DFT results

LDA gives a neutral vacant As site (site 2 of 6) in InAl$_{7}$As$_{8}$ [Pmm2] (32-site supercell) a calculated gap between the highest occupied and lowest unoccupied levels of 0.000 eV.
r²SCAN predicts that a neutral vacant N site (next to 2 Sc and 4 Zr) in Sc$_{3}$Zr$_{5}$N$_{8}$ [R$\bar{3}$m] (32-site supercell) has an electronic density of states near the Fermi level (within about 0.4 eV) of 0.253 states/eV per atom.